DFT results

## ZnTaO3F (space group Pc)
r²SCAN+rVV10 results
calculated density: 7.66 g cm⁻³
energy relative to competing phases: 25 meV atom⁻¹
cohesive energy: 6.00 eV/atom

## cubic BaPdTe (space group P2₁3)
r²SCAN results
calculated density: 6.66 g cm⁻³
energy relative to competing phases: 215 meV atom⁻¹
cohesive energy: 4.00 eV/atom

## V2O5 (space group I41)
r²SCAN results
calculated density: 1.85 g cm⁻³
cohesive energy: 5.78 eV/atom
experiment: V2O5 (Pmmn): cohesive energy = 5.6292 eV per atom (0 K); V2O5 (rhombic, Pmmn): density = 3.357 g/cm³ (291 K)

## Li2(IO3)2(O2) (space group P1)
GGA-PBEsol results
calculated density: 3.59 g cm⁻³

## hexagonal NaSnN (space group P6₃mc)
r²SCAN results
calculated density: 4.95 g cm⁻³
energy relative to competing phases: 1 meV atom⁻¹
cohesive energy: 3.22 eV/atom

## K2AgAuBr6 (space group P21/c)
r²SCAN+rVV10 results
calculated density: 4.65 g cm⁻³
energy relative to competing phases: 4 meV atom⁻¹
cohesive energy: 2.75 eV/atom

## monoclinic CuCoO₂ (space group C2/m)
r²SCAN+U results
calculated density: 6.46 g cm⁻³
energy relative to competing phases: 40 meV atom⁻¹

## tetragonal Ti₅Sn₂Si (space group I4/mcm)
r²SCAN results
calculated density: 6.01 g cm⁻³
energy relative to competing phases: -23 meV atom⁻¹
cohesive energy: 4.88 eV/atom
DOS at EF: 0.66 per eV per atom

## rhombohedral CoPd₃Cl₈ (space group R3̄m)
r²SCAN+U results
calculated density: 3.99 g cm⁻³
energy relative to competing phases: 60 meV atom⁻¹

## Sn2OF2 (space group C2/m)
r²SCAN+rVV10 results
calculated density: 5.37 g cm⁻³
energy relative to competing phases: 12 meV atom⁻¹
cohesive energy: 4.35 eV/atom
experiment: density = 5.11 g/cm³ (single crystal, measured density)

## cubic Cs₂AgGaF₆ (space group Fm3̄m)
r²SCAN+rVV10 results
calculated density: 5.57 g cm⁻³
energy relative to competing phases: -40 meV atom⁻¹
cohesive energy: 4.06 eV/atom

## orthorhombic lithium aluminum telluride (LiAlTe₂) (space group Pna2₁)
r²SCAN+rVV10 results
calculated density: 4.03 g cm⁻³
energy relative to competing phases: -52 meV atom⁻¹
cohesive energy: 3.42 eV/atom